Calculated properties

NaAlSe2 (C2/m), (001) surface, 11.3 Å film by hybrid DFT (HSE06) → E_surf 0.45 J/m^2
(112̄0) MgSnCoF₆ surface (P312), 5.3 Å thin film by DFT-PBEsol → E_surf 0.37 J/m^2
(110) MgY₂S₃ surface (I4/mmm), 10.7 Å thin film by DFT-PBEsol → E_surf 0.68 J/m^2
Na2UO4 (Pbam), (100) surface, 5.7 Å film by hybrid DFT (HSE06) → E_surf 0.52 J/m^2
CmO2 (Fm-3m), (111) surface, 9.3 Å film by hybrid DFT (HSE06) (remark: doubtful: it includes the strain energy of another functional's geometry) → E_surf 0.65 J/m^2
(112̄0) ordered InP₀.₅As₀.₅ surface (P6̄m2), 3.9 Å thin film by DFT-PBEsol → E_surf 0.37 J/m^2
(110) Cu₈In surface (I4/mmm), 11.0 Å thin film by DFT (r2SCAN) → E_surf 1.80 J/m^2
Ca2Mg3Ir (P63/mmc), (10-10) surface, 15.3 Å film by vdW-DF-cx (remark: doubtful: it includes the strain energy of another functional's geometry) → E_surf 0.98 J/m^2
(100) Sr₂Pd surface (I4/mcm), 14.9 Å thin film by vdW-DF-cx (remark: doubtful: it includes the strain energy of another functional's geometry) → E_surf 0.48 J/m^2
(010) Y₆PdCu₅ surface (Cmmm), 14.6 Å thin film by r²SCAN+SOC (remark: doubtful: it includes the strain energy of another functional's geometry) → E_surf 1.17 J/m^2
(101̄0) ordered Zr₀.₅Ti₀.₅Mn₂ surface (P3̄m1), 12.4 Å thin film by DFT (r2SCAN) (remark: doubtful: it includes the strain energy of another functional's geometry) → E_surf 2.62 J/m^2
(101̄1) AlB2-type zirconium diboride surface, 8.6 Å thin film by hybrid DFT (HSE06) (remark: doubtful: it includes the strain energy of another functional's geometry) → E_surf 3.09 J/m^2
Ni2As (Fm-3m), (111) surface, 9.3 Å film by r²SCAN+rVV10 → E_surf 1.20 J/m^2
(311) alpha′-Ag₃In surface (Pm3̄m), 6.2 Å thin film by DFT (r2SCAN) → E_surf 0.91 J/m^2
Sc5Bi4Se (I4/mmm), (100) surface, 8.3 Å film by DFT-PBEsol → E_surf 0.96 J/m^2
(101) Pt₄Ag surface (I4/m), 9.9 Å thin film by PET-OMAD-S (machine-learned potential) → E_surf 1.98 J/m^2